{"formula": "Ga6Al2AsSb7", "sg": "P3m1", "case": "neutral gallium on the aluminum site (Ga_Al) (site 1 of 2), 48-atom cell", "xc": "DFT-r2SCAN", "average displacement of first-nearest-neighbor atoms away from the defect site [Å]": -0.012, "maximum host-atom displacement [Å]": 0.012}